First-principles data

isolated slab with 3 metal-atom layers built from bulk ferroelectric Pca21 Hf₀.₅Zr₀.₅O₂ in the (100) orientation, bare faces, alternately stacked Hf and Zr planes, polar direction parallel to c
functional: r2SCAN+rVV10
remark: not checked against measurements; it may have no barrier to the lower form; only metastable
mean bond length of O bound to 2 cations (at the polarization's negative face): 1.96 Å
mean Bader charge of O bound to 2 cations (at the polarization's negative face): -1.20 e
mean bond length of O bound to 3 cations (at the polarization's negative face): 2.15 Å
mean Bader charge of O bound to 3 cations (at the polarization's negative face): -1.36 e